First-principles data

At the TASK level, CoNi₃Ga₄Ge₄ (space group #121) (-3.6% uniaxial strain along [110], other dimensions held) shows a mean density of states in a window of roughly ±0.4 eV centred on E_F of 0.415 states/eV per atom.

According to DFT-r2SCAN, Sr₄P₃N (space group #8) has a mean density of states in a window of roughly ±0.4 eV centred on E_F of 0.455 states/eV per atom and a largest normal-mode wavenumber at the simulation cell's Brillouin-zone center of 998.7 cm^-1.

According to r²SCAN+D4, Sb₄Se₃ (space group #166) has a mean density of states in a window of roughly ±0.4 eV centred on E_F of 0.095 states/eV per atom.

According to DFT-HSE06, CaCuZn2Sn (space group Fmm2) has a mean density of states in a window of roughly ±0.4 eV centred on E_F of 0.369 states/eV per atom and a largest normal-mode wavenumber at the simulation cell's Brillouin-zone center of 201.7 cm^-1.

At the HISS level, Ni2Li (space group P-3m1) shows a mean density of states in a window of roughly ±0.4 eV centred on E_F of 0.380 states/eV per atom, a spin polarisation near the Fermi level of -31.61 % and a maximum local spin moment of 0.988 μ_B.

At the DFT-HSE06 level, Hf₂Ti₃NbN₆ (space group #164) shows a mean density of states in a window of roughly ±0.4 eV centred on E_F of 0.339 states/eV per atom.

According to DFT-r2SCAN, Sr₂PN (space group #8) has a mean density of states in a window of roughly ±0.4 eV centred on E_F of 0.498 states/eV per atom and a largest normal-mode wavenumber at the simulation cell's Brillouin-zone center of 887.2 cm^-1.

According to DFT-PBEsol, Hf₃ScTi₄As₄ (space group #107) has a mean density of states in a window of roughly ±0.4 eV centred on E_F of 0.559 states/eV per atom, a Hill shear modulus of 82.63 GPa, a Hill-averaged Young's modulus of 208.6 GPa, a C11 of 299.0 GPa, a C12 of 50.09 GPa and a C13 of 84.30 GPa.

According to DFT-HSE06, Ti₃CuN₂ (space group #194) has a mean density of states in a window of roughly ±0.4 eV centred on E_F of 0.436 states/eV per atom.

At the rSCAN level, NbTeS (space group #10) shows a mean density of states in a window of roughly ±0.4 eV centred on E_F of 0.514 states/eV per atom.

At the AM05 level, TaNb₂Mo₃ (space group #123) shows a mean density of states in a window of roughly ±0.4 eV centred on E_F of 0.712 states/eV per atom.

According to PBEsol+D3(BJ), InAs (space group P63/mmc) has a mean density of states in a window of roughly ±0.4 eV centred on E_F of 0.403 states/eV per atom.

According to DFT-r2SCAN, Mo₂Ni₄Al₃Ga₃ (space group #139) has a mean density of states in a window of roughly ±0.4 eV centred on E_F of 0.460 states/eV per atom.

At the DFT-PBEsol level, NaLi₂O₉ (space group #44) shows a mean density of states in a window of roughly ±0.4 eV centred on E_F of 0.252 states/eV per atom.

At the DFT-r2SCAN level, CoIrPt₄ (space group #12) shows a mean density of states in a window of roughly ±0.4 eV centred on E_F of 0.971 states/eV per atom, a spin polarisation near the Fermi level of -7.09 %, a maximum local spin moment of 2.280 μ_B and a ΔE_mix vs. Immm IrPt₂ and Immm CoPt₂ of -30.06 meV per atom.

At the DFT-HSE06 level, MoPd3Se8 (space group R-3) shows a mean density of states in a window of roughly ±0.4 eV centred on E_F of 0.486 states/eV per atom and a ΔE_mix vs. Pbca PdSe₂ and Pbca MoSe₂ of 5.604 meV per atom.

At the DFT-PBEsol level, In₇N₃Sb₄ (space group #146) (at 6 GPa) shows a mean density of states in a window of roughly ±0.4 eV centred on E_F of 0.187 states/eV per atom.

According to WC, WRu2Ni (space group P4/mmm) has a mean density of states in a window of roughly ±0.4 eV centred on E_F of 0.721 states/eV per atom.

According to DFT (LDA), rhombohedral antimony (remark: doubtful) has a mean density of states in a window of roughly ±0.4 eV centred on E_F of 0.174 states/eV per atom.

According to DFT-PBEsol, TiRhCoNi (space group #47) has a mean density of states in a window of roughly ±0.4 eV centred on E_F of 0.995 states/eV per atom, a spin polarisation near the Fermi level of -22.78 %, a largest normal-mode wavenumber at the simulation cell's Brillouin-zone center of 288.5 cm^-1, a maximum local spin moment of 0.973 μ_B and a ΔE_mix vs. P4/mmm TiRhCo₂ and P4/mmm TiRhNi₂ of 5.249 meV per atom.

According to DFT (LDA), SrCuH₄ (space group #140) has a mean density of states in a window of roughly ±0.4 eV centred on E_F of 0.304 states/eV per atom.

At the DFT-HSE06 level, TiTaCN (space group P31m) (on the lattice of VTaCN) shows a mean density of states in a window of roughly ±0.4 eV centred on E_F of 0.277 states/eV per atom.

According to DFT (LDA), NbRu (space group #65) has a mean density of states in a window of roughly ±0.4 eV centred on E_F of 0.981 states/eV per atom.

According to DFT-PBEsol, SrMnSnSb (space group #63) has a mean density of states in a window of roughly ±0.4 eV centred on E_F of 0.565 states/eV per atom, a spin polarisation near the Fermi level of -15.38 %, a Hill shear modulus of 17.57 GPa, a Hill-averaged Young's modulus of 47.43 GPa, a largest normal-mode wavenumber at the simulation cell's Brillouin-zone center of 243.3 cm^-1 and a maximum local spin moment of 2.827 μ_B.

At the r²SCAN+D3(BJ)-ATM level, Zr₃GaN (space group #63) shows a mean density of states in a window of roughly ±0.4 eV centred on E_F of 0.543 states/eV per atom.

At the revTPSS level, WCrMo (space group #42) shows a mean density of states in a window of roughly ±0.4 eV centred on E_F of 0.662 states/eV per atom.

At the OFR2 level, Ti₄CN (space group #65) shows a mean density of states in a window of roughly ±0.4 eV centred on E_F of 0.560 states/eV per atom.

At the DFT-r2SCAN level, Ga₃Al₂Bi₄Sb (space group #1) shows a mean density of states in a window of roughly ±0.4 eV centred on E_F of 0.043 states/eV per atom, a largest normal-mode wavenumber at the simulation cell's Brillouin-zone center of 291.3 cm^-1 and a ΔE_mix vs. C2 Ga₃Al₂Sb₅ and C2 Ga₃Al₂Bi₅ of 4.146 meV per atom.

According to r²SCAN+SOC, Hf₂Ti₂Al₃ (space group #191) has a mean density of states in a window of roughly ±0.4 eV centred on E_F of 0.545 states/eV per atom.

According to HISS, Pd4Ge (space group P2/m) has a mean density of states in a window of roughly ±0.4 eV centred on E_F of 0.275 states/eV per atom.

At the rev-vdW-DF2 level, Nb2Pd3Pt3 (space group C222) shows a mean density of states in a window of roughly ±0.4 eV centred on E_F of 0.551 states/eV per atom.

According to rev-vdW-DF2, Pt₂AuCu₂ (space group #12) has a mean density of states in a window of roughly ±0.4 eV centred on E_F of 0.705 states/eV per atom.